When the Ir(CH2CHCH2)3/SiH4 thermal ALD process for IrSi on Si-terminated IrSi(011) (b < a < c) (doses: 10 Pa for 2 s then 100 Pa for 10 s, with 5 s purges) is calculated with a mean-field microkinetic model on r2SCAN+rVV10//rev-vdW-DF2 (worse than guessing on published processes) (remark: this model missed its lab check; growth from the precursor alone may be false; the model has no sink for the precursor's carbon, so any that stays limits growth; no growth of IrSi; that may be false, as this functional puts deposition too far uphill), the net Ir growth per cycle (100 °C) is 0.00 atoms/nm² and the net Si growth per cycle (100 °C) is 0.00 atoms/nm².
We ran a mean-field microkinetic model on RPBE//rev-vdW-DF2 (worse than guessing on published processes) on thermal ALD of Ir on Ir(111) from Ir(acac)(CO)2, then chd (doses: 10 Pa for 2 s then 100 Pa for 10 s, with 5 s purges, acac: acetylacetonate, chd: 1,3-cyclohexadiene) (remark: this model missed its lab check; the model has no sink for the precursor's carbon, so any that stays limits growth; no growth of Ir, with solid C favoured; that may be false, as this functional puts deposition too far uphill) and found that its net Ir growth per cycle (200 °C) is 0.00 atoms/nm², its net Ir growth per cycle (300 °C) is 0.00 atoms/nm² and its net Ir growth per cycle (400 °C) is 0.00 atoms/nm².